First-principles data

Y5Si3 on Si(111), with segregated As was studied in r2SCAN with HSE06 band edges (remark: this method failed its lab check), where its electron barrier height equals 0.32 eV and its hole barrier height equals 0.80 eV.